formula & space group & case & theory & remark & result \\
\hline
ThB$_{4}$ & #127 & (100) surface & DFT (PBE) & - & work function 3.40 eV \\
C center in GaN & - & - & VASP (PBE) & - & E$_{t}$ − E$_{v}$ 0.4524 eV; energy barrier for hole capture 0.0951 eV; radiative electron capture coefficient 1.56 10⁻¹³ cm³/s \\
ReScB$_{4}$ & #65 & - & r2SCAN meta-GGA & - & enthalpy of formation -0.62 eV/atom \\
Ni$_{5}$GeTe$_{2}$ & #139 & - & r2SCAN+rVV10 & - & enthalpy of formation -0.26 eV/atom \\
ZrK$_{2}$TeO$_{6}$ & #146 & - & r2SCAN meta-GGA & - & ρ$_{calc}$ 4.15 g/cm^3; energy of cohesion 4.88 eV/atom \\
LaNa$_{4}$CsO$_{4}$ & #164 & - & r2SCAN meta-GGA & - & enthalpy of formation -1.79 eV/atom \\
Si: the Si(001) surface with 1 C and 2 H added, and 2 Si removed, structure 2ed4ce & - & - & our DFT code (PBEsol) & - & energy relative to the starting structure 0.18 eV \\
GaCoYGe$_{2}$ & #107 & (100) surface & RPBE & - & DFT-RPBE H$_{2}$ dissociation barrier starting from the gas-phase molecule 0.18 eV; ΔE‡(H$_{2}$* dissociation, RPBE) 0.03 eV; non-dissociative H$_{2}$ adsorption energy with the RPBE functional -0.39 eV; E$_{ads}$(dissociated H$_{2}$, adjacent fragments, RPBE) -0.48 eV \\
SrLi$_{2}$O$_{2}$ & #164 & - & r2SCAN meta-GGA & - & enthalpy of formation -2.33 eV/atom \\
AuPtZr & #107 & - & r2SCAN+rVV10 & - & ρ$_{calc}$ 14.97 g/cm^3; decomposition energy (negative if stable) 17 meV atom⁻¹; energy of cohesion 6.21 eV/atom; density of states at the Fermi energy 0.35 per eV per atom \\
TlBi(AsO4)2 & Pm & - & HSE06 hybrid DFT & - & computed E$_{gap}$ 1.37 eV \\
bridged dimer structure HO–Si(O)–CH$_{2}$–Si(O)(O)–NH$_{2}$ (ε = +0.5%) & - & - & VASP (PBE, half hole) & - & O 1s core-level shift -0.35 eV; right-atom Si 2p core level shift 2.79 eV \\
CsCl-type RuSi & Pm-3m & - & r2SCAN meta-GGA & - & magnetic moment per atom 0.00 μ_B/atom \\
550 °C-grown GaAs + 50% GaSb alloy (anion share 0.3, Ge dopant at 10^19.5 atoms/cm³) & - & - & VASP (PBEsol with hybrid band edges) & - & log₁₀ of the free-hole density n$_{h}$ in cm⁻³ 18.88; log10 of the number of compensating elementary charges per cm³ 19.08; log₁₀ of the solubility C$_{sol}$ in cm⁻³ 19.71; supersaturation expressed as a chemical potential difference -0.0349 eV \\
La2Th3N4 & R-3m & - & r2SCAN meta-GGA & - & maximum on-site magnetic moment 0.12 μB; volume magnetization μ$_{0M}$ 0.08 T; unsigned degree of spin polarisation at E$_{F}$ 6 % \\
Zr$_{2}$HSe & #156 & - & BEEF-vdW & - & ρ$_{calc}$ 6.39 g/cm^3; density of states at the Fermi energy 0.67 per eV per atom \\
MgLa$_{2}$Te$_{4}$ & #227 & - & HSE06 hybrid DFT & - & computed lowest direct bandgap 1.29 eV \\
Cu$_{3}$DyBa$_{2}$O$_{6}$ & #123 & - & r2SCAN meta-GGA & - & ρ$_{calc}$ 6.83 g/cm^3; decomposition energy (negative if stable) -14 meV atom⁻¹ \\
Ga$_{3}$Ni$_{2}$ & #164 & - & r2SCAN meta-GGA & - & enthalpy of formation -0.43 eV/atom \\
Pt$_{5}$NiHf$_{2}$ & #189 & - & r2SCAN meta-GGA & - & magnetic moment per atom 0.00 μ_B/atom \\
3-fold V$_{O}$ beside the dopant in Ti-doped polar HfO$_{2}$ with Δμ(O) = −4 eV & - & - & VASP (HSE06 single points, Freysoldt) & - & first-electron thermal trap depth below the CBM 2.88 eV; relaxation energy E$_{rel}$ of the first electron 0.960 eV; binding energy 0.463 eV \\
LiI·H$_{2}$O & #63 & - & DD-r2SCANH with spin-orbit coupling & - & computed E$_{gap}$ 6.07 eV \\
HAsO$_{2}$ & #45 & - & r2SCAN meta-GGA & - & ρ$_{calc}$ 3.55 g/cm^3; decomposition energy (negative if stable) 32 meV atom⁻¹; energy of cohesion 3.87 eV/atom \\
4H-PbI$_{2}$ & - & hydrogen at an interstitial site & r2SCAN+rVV10, against HSE06's band edges & - & deepest defect transition level, from the nearer of the VBM and CBM 1.40 eV; donor CTL below the CB minimum 1.40 eV; interstitial hydrogen acceptor energy E$_{A}$ − E$_{V}$ 1.54 eV \\
K$_{3}$Nb$_{3}$O$_{12}$B$_{2}$ & #157 & - & HSE06 hybrid DFT & - & computed lowest direct bandgap 3.97 eV \\
Mo$_{2}$TiSi$_{6}$ & #21 & (001) surface & r2SCAN meta-GGA & on the MoSi2 side of (001), nearest to Mo & H$_{2}$ dissociation barrier relative to the adsorbed molecule at the r2SCAN level 0.31 eV; transition-state (TS) energy for H$_{2}$ splitting at the r2SCAN level -0.37 eV \\
crystal of WSe$_{2}$ with niobium doping of 10^19.6 per cm³, thermally annealed at 425 °C following 900 °C growth at anion share 0.3 under hydrogen at 10^−3.5 bar & - & - & VASP (PBEsol) & - & log₁₀ of the free-hole density n$_{h}$ in cm⁻³ 19.60; log₁₀ of the solubility C$_{sol}$ in cm⁻³ 21.12; supersaturation expressed as a chemical potential difference -0.802 eV \\
Cr3Si-type PtV$_{3}$ & - & (100) surface & DFT (PBE) & - & surface energy γ 2.63 J/m² \\
NbGaPbO$_{6}$ & #149 & - & r2SCAN+rVV10 & - & ρ$_{calc}$ 7.36 g/cm^3; decomposition energy (negative if stable) 71 meV atom⁻¹; energy of cohesion 5.36 eV/atom \\
H|Ge2|CH3 at +0.8% strain with 6×10¹² holes per cm² & - & - & our DFT code (LDA, rigid bands) & - & Stark contribution to the band-gap shift -18 meV \\
gamma-CuI & F-43m & Te on I's site & the study of a defect (r2SCAN+rVV10, against HSE06's band edges) & - & formation energy of the defect with the Fermi level at mid-gap, under growth conditions that favour it -0.04 eV \\
InLiGeO$_{4}$ & #62 & - & r2SCAN+rVV10 & - & average electron effective mass 0.35 m_e \\